Simulation summary

Calculations on gaseous SiH2(NMe2)⁻ (singlet, anion of: (dimethylamido)dihydridosilicon) with ωB97X-D3(BJ) yield a length of the shortest bond between central Si and ligand H of 1.541 Å, a longest center-to-ligand Si–H distance of 1.564 Å, a silicon–nitrogen distance of 1.828 Å, a H–Si–H valence angle of 93 degrees, a θ_min(H–Si–N) of 96 degrees and a largest angle subtended at Si by H and N of 99 degrees.
Calculations on the gas-phase ion-pair formation e⁻ + GeF4(SMe2) → GeF3(SMe2)⁺ + F⁻ + e⁻ with B2GP-PLYP-D3(BJ)//ωB97X-D3(BJ) (remark: not checked against measurements) yield a thermochemical threshold at 0 K of 8.41 eV.
With PBEsol on rescaled r2SCAN geometries, we obtain for one helium atom captured by a single vacancy in Cu (Fm-3m) (remark: not checked against measurements) a log10 of the vacancy-to-host-atom ratio at which half of the helium is trapped at 100 °C of -35.4, a log10 of the vacancy-to-host-atom ratio at which half of the helium is trapped at 400 °C of -19.5 and a log10 of the vacancy-to-host-atom ratio at which half of the helium is trapped at 800 °C of -12.1.
Calculations on cubic (zinc blende) Al0.67Sc0.33N with 2.08% cation substitution by Mg and 2.08% anion substitution by O (no applied stress, one SQS realization with cell contents Al31Sc16MgN47O) with r2SCAN+rVV10 yield a volume per cation of 23.32 Å3.